First-principles data

formula, space group, case, method, remark, result
CrCo2GaC, P4/mmm, -, HSE06, -, density of states within about 0.4 eV of the Fermi level 0.359 states/eV per atom; spin polarisation near the Fermi level -27.42 %; largest spin moment on one atom 2.137 μB
(001) ScNi4As2 surface, P42/mnm, 5.6 Å thin film, HSE06, -, work function 4.42 eV
(11-20) Zr2TaMoC4 surface, R3m, 8.0 Å thin film, r2SCAN, -, mean distance to the nearest neighbour 2.113 Å; distance between the film's outermost nuclei 6.494 Å; shortest distance between two atoms 1.860 Å
(11-20) HfTi3C2N2 surface, R3m, 6.1 Å thin film, HSE06, -, calculated band gap 0.00 eV
La4CoPd3Ge4N4, I-42m, -, PET-OMat-S (machine-learned potential), -, formation energy -0.93 eV/atom
CaMg2S3, Immm, "(010) surface, 13.5 Å film", HSE06, -, ionization energy 5.80 eV
B4P3As, Amm2, "neutral v_B center (next to 1 As and 3 P), periodic cell with 32 atoms", optB86b-vdW+U, doubtful, net spin moment of the cell 0.036 μB; largest spin moment on one atom 0.005 μB
(001) MoNi3 surface, Pmmn, 8.8 Å thin film, HSE06, doubtful: it includes the strain energy of another functional's geometry, surface energy 2.91 J/m2